Calculated properties

crystal  symmetry  method  result
YAuSb  P3m1  r²SCAN+rVV10  per-atom electron population of the occupied Y(4d) states 2.1; Y 4d-band center vs. EF (occupied states) -2.73 eV; per-atom electron population of the occupied Au(5d) states 9.6; Au 5d-band center vs. EF (occupied states) -5.36 eV; per-atom electron population of the occupied Sb(5s) states 1.6; Sb 5s-band center vs. EF (occupied states) -10.16 eV
orthorhombic Ca2 S3 Sr1  Immm  r2SCAN  per-atom electron population of the occupied S(3p) states 5.5; mean energy of the filled sulfur 3p states measured from the valence band edge -1.29 eV
KMnGa2(PO4)3·2H2O  C2/c  r²SCAN+U  per-atom electron population of the occupied O(2p) states 5.0; mean energy of the filled oxygen 2p states measured from the valence band edge -4.14 eV
rhombohedral Cd1 O8 Pb1 Se2  R3̄  r2SCAN  per-atom electron population of the occupied Pb(6s) states 2.0; mean energy of the filled lead 6s states measured from the valence band edge -5.19 eV; per-atom electron population of the occupied Pb(6p) states 0.8; mean energy of the filled lead 6p states measured from the valence band edge -2.55 eV; per-atom electron population of the occupied Cd(4d) states 9.9; mean energy of the filled cadmium 4d states measured from the valence band edge -5.56 eV
Ca20Ge9Si3O44  P1  r2SCAN  per-atom electron population of the occupied O(2p) states 5.2; mean energy of the filled oxygen 2p states measured from the valence band edge -1.90 eV
orthorhombic Au5 Bi1 Sr6  Cmmm  r2SCAN  per-atom electron population of the occupied Au(5d) states 9.9; Au 5d-band center vs. EF (occupied states) -4.48 eV; per-atom electron population of the occupied Bi(6s) states 1.8; Bi 6s-band center vs. EF (occupied states) -10.75 eV; per-atom electron population of the occupied Bi(6p) states 4.8; Bi 6p-band center vs. EF (occupied states) -1.97 eV
monoclinic Nb2 Rh1 Te4  C2/m  r2SCAN  per-atom electron population of the occupied Te(5p) states 4.1; Te 5p-band center vs. EF (occupied states) -3.79 eV
YbCu3Fe4O12  Im-3  r²SCAN+U  per-atom electron population of the occupied Fe(3d) states 5.6; Fe 3d-band center vs. EF (occupied states) -5.54 eV; per-atom electron population of the occupied O(2p) states 5.0; O 2p-band center vs. EF (occupied states) -3.08 eV
Cs3AcO3  Imma  r²SCAN+rVV10  per-atom electron population of the occupied O(2p) states 5.0; mean energy of the filled oxygen 2p states measured from the valence band edge -1.16 eV
monoclinic La7 P12 Rh17  C2/m  r2SCAN  per-atom electron population of the occupied P(3p) states 3.5; P 3p-band center vs. EF (occupied states) -4.61 eV
monoclinic As1 Te2 Y3  C2/m  r²SCAN+rVV10  per-atom electron population of the occupied Y(4d) states 2.1; per-atom electron population of the occupied As(4s) states 1.5; As 4s-band center vs. EF (occupied states) -11.57 eV; per-atom electron population of the occupied As(4p) states 3.9; As 4p-band center vs. EF (occupied states) -3.49 eV; per-atom electron population of the occupied Te(5s) states 1.6
orthorhombic Al1 Cu6 Sr1  Immm  r2SCAN  per-atom electron population of the occupied Cu(3d) states 9.8; Cu 3d-band center vs. EF (occupied states) -3.11 eV; per-atom electron population of the occupied Al(3p) states 3.0; Al 3p-band center vs. EF (occupied states) -3.16 eV
ErPd2Sn  Fm-3m  r2SCAN  per-atom electron population of the occupied Er(5d) states 2.1; Er 5d-band center vs. EF (occupied states) -3.02 eV; per-atom electron population of the occupied Pd(4d) states 9.3; Pd 4d-band center vs. EF (occupied states) -3.33 eV; per-atom electron population of the occupied Sn(5s) states 1.3; Sn 5s-band center vs. EF (occupied states) -8.00 eV
tetragonal Pt2 Si2 Tm1  I4/mmm  r2SCAN  per-atom electron population of the occupied Tm(5d) states 2.1; Tm 5d-band center vs. EF (occupied states) -3.21 eV; per-atom electron population of the occupied Pt(5d) states 9.0; Pt 5d-band center vs. EF (occupied states) -4.45 eV; per-atom electron population of the occupied Si(3p) states 3.0; Si 3p-band center vs. EF (occupied states) -4.61 eV
tetragonal Bi1 In8 Mg2  P4/mmm  r2SCAN  per-atom electron population of the occupied Bi(6p) states 3.0; Bi 6p-band center vs. EF (occupied states) -2.78 eV
orthorhombic Al2 Ga1 La1 Pd1  Imm2  r2SCAN  per-atom electron population of the occupied Ga(4s) states 1.1; Ga 4s-band center vs. EF (occupied states) -6.43 eV; per-atom electron population of the occupied Ga(4p) states 2.2; Ga 4p-band center vs. EF (occupied states) -2.84 eV; per-atom electron population of the occupied Al(3p) states 2.1; Al 3p-band center vs. EF (occupied states) -2.82 eV